AmMn<sub>3</sub>Ba<sub>4</sub>O<sub>12</sub> [R-3m] by r²SCAN+U → magnetic moment 0.0 μB/atom
Ag<sub>2</sub>BrClF [C2/m] by r²SCAN+rVV10 → magnetic moment 0.2 μB/atom
CoRb<sub>3</sub>F<sub>6</sub> [P-1] by r²SCAN+U → magnetic moment 0.0 μB/atom
Sr<sub>2</sub>Mn<sub>3</sub>H<sub>2</sub>P<sub>4</sub>O<sub>16</sub> [P2<sub>1</sub>/c] by r²SCAN+U → magnetic moment 0.0 μB/atom
Co<sub>3</sub>Ti<sub>4</sub>Zr<sub>2</sub>C<sub>3</sub> [C2/c] by r2SCAN → magnetic moment 0.0 μB/atom
NpBa<sub>2</sub>Na<sub>3</sub>O<sub>6</sub> [C2/m] by r²SCAN+U → magnetic moment 0.2 μB/atom
RhTi<sub>3</sub> [Cmcm] by r2SCAN → magnetic moment 0.0 μB/atom
Be3Mn4Si3O12Te [P-43n] by r²SCAN+U → magnetic moment 0.0 μB/atom